Simulation summary

Task: estimate the r2SCAN + T-matrix and Boltzmann transport result for Zn on Si's site in 3C-SiC (space group F-43m) (neutral, 2 unpaired electrons, 1e20 defects/cm³) (remark: this method missed its lab check; leaves out scattering by the defect's spin or reorientation; rough, as its spin state depends on the k-points).
Answer: mean phonon-defect scattering rate from the mass change alone (2 THz) 0.13 ns⁻¹, mean phonon-defect scattering rate from the mass change alone (3 THz) 0.81 ns⁻¹, mean phonon-defect scattering rate from the mass change alone (4 THz) 3.6 ns⁻¹, mean phonon-defect scattering rate from the mass change alone (6 THz) 56 ns⁻¹, mean phonon-defect scattering rate from the mass change alone (8 THz) 120 ns⁻¹ and mean phonon-defect scattering rate from the mass change alone (12 THz) 47 ns⁻¹